Simulation summary

Task: estimate the DFT-LDA result for TaN (P63/mmc) (-1.5% biaxial strain parallel to (11-20), zero out-of-plane strain).
Answer: electronic DOS in a window of about ±0.2 eV centered on the Fermi energy 0.166 states/eV per atom and mean carrier speed at the Fermi energy 4.446 10⁵ m/s

Task: estimate the DFT (PBE) result for IrCo3GeSi3 (R3) (external pressure of 5 GPa).
Answer: cell volume per atom 11.8 Å³/atom

Task: estimate the HSE06@PBE result for ordered KCl0.5Br0.5 (P4/mmm).
Answer: theoretical energy band gap 5.13 eV

Q: What does GLLB-SC give for SiGe3O8 (C2) (-2% uniaxial strain along [010])?
A: The theoretical energy band gap is 6.90 eV.